DFT results

crystal  space group  method  V/N [Å^3/atom]
rhombohedral Fe₂Rb₂O₃F₂  R32  GGA-PBE  22.1
rhombohedral Ni₁₀Si₃O₁₆  R-3m  r2SCAN+U  9.4